Computed values

Calculations on Cl substituting for F in CsIF6 in R-3 (1 in 18) with vdW-DF3-opt2 (remark: doubtful: it includes the strain energy of another functional's geometry) yield a substitution energy E_sub of 2.0 eV.